| crystal | symmetry | method | result |
|---|---|---|---|
| Cs2Rb2PtO4 (cesium rubidium platinum oxide) | C2/m | DFT-HSE06 | computed VBM–CBM gap 1.46 eV |
| intermetallic MgHf2Cu2 | P4/mbm | DFT-r2SCAN | unscreened Drude plasma energy 3.19 eV; smallest eigenvalue of the unscreened plasma frequency tensor 2.39 eV; lowest-energy plasmon 15.37 eV; plasmonic quality factor −ε1/ε2 at 633 nm 0.22; solar absorptance of an opaque sample 40 %; VLT (10 nm film) 25 % |
| Rb3CeAc2Se6 (rubidium cerium actinium selenide) | C2/m | r2SCAN+rVV10 | main component Vzz of the EFG tensor at Ac 11.7 ×10²¹ V/m²; ηQ(Ac) 0.01 |
| intermetallic Ti12In3Bi | Pmmm | DFT-r2SCAN | Bi atomic magnetic moment μ(Bi) -0.04 Bohr magnetons |
| La3Mg2Pd2Si4 (lanthanum magnesium palladium silicide) | Immm | DFT-r2SCAN | volume-normalized absorption cross section of a small nanosphere in water (400–700 nm) 15 μm²/μm³; volume-normalized absorption cross section of a small nanosphere in water (700–1350 nm) 5.6 μm²/μm³ |
| intermetallic Mg2Ru2In | Cmmm | DFT-r2SCAN | absolute value of the nuclear quadrupole coupling constant of ruthenium 38.2 MHz; highest NQR transition frequency for Ru 10.4 MHz; main component Vzz of the EFG tensor at In 26.7 ×10²¹ V/m²; ηQ(In) 0.78; absolute value of the nuclear quadrupole coupling constant of indium 499 MHz; highest NQR transition frequency for In 78.9 MHz |
| Tl2U3TaO12 | P-1 | r2SCAN+U | μ_0M_s 0.035 T |
| KCuPaS4 | P21/m | DFT-r2SCAN | average atomic basin volume of potassium from Bader analysis 21.2 Å³; average atomic basin volume of copper from Bader analysis 12.4 Å³; average atomic basin volume of protactinium from Bader analysis 18.3 Å³; average atomic basin volume of sulfur from Bader analysis 26.6 Å³ |